According to HSE, the I<sub>Se</sub> defect (site 2 of 4) in tantalum ruthenium selenide Ta<sub>3</sub>RuSe<sub>8</sub> (Cm, no. 8) (1 in every 16 substituted) (remark: doubtful: a reported test of magnetic order or of stability may not show what is said of it) has a density of states N(E) averaged over approximately E<sub>F</sub> ± 0.4 eV of 0.186 states/eV per atom.
According to r²SCAN, a neutral Y vacancy in Y2RuCoSi2 (P-4m2) (24-atom cell) has a density of states N(E) averaged over approximately E<sub>F</sub> ± 0.4 eV of 0.546 states/eV per atom.